formula, symmetry, case, functional, ⁶⁹Ga quadrupole coupling constant [MHz], atomic spin population (Voronoi partitioning) [electrons]
wurtzite gallium nitride, -, "interstitial Be paired with a Mn atom occupying a Ga lattice site, charge +1, spin 5/2, about Cs symmetry, nucleus: Ga with 4 N at 1.90 to 1.96 Å, 3.0 Å from the atom with the most spin, mean of 2 alike", PBEsol on HSE06 geometries, 8.70, 0.018
β-gallium oxide, "C2/m, monoclinic", "Si atom occupying a Ga lattice site paired with a Li atom occupying a Ga lattice site, charge +1, spin 1, on the Ga site with 4 O at a mean 1.84 Å and the Ga site with 4 O at a mean 1.84 Å, about C1 symmetry, nucleus: Ga with 6 O at 1.93 to 2.07 Å, 2.03 Å from the atom with the most spin", DD-PBE0 on HSE06 geometries, 13.8, -0.007